crystal & case & method & remark & ΔE vs. polar Pca21 film [meV per formula unit] \\
\hline
antipolar orthorhombic (Pbca) HfO2 doped with 3.12 cat.% Ca, charge-compensated by oxygen vacancies on 1.56% of the O sites & clamped to the polar phase's (111) plane at +1% biaxial strain, in its own lowest orientation, one quasi-random Hf31CaO63 cell & r²SCAN & not checked against measurements & -9.1 \\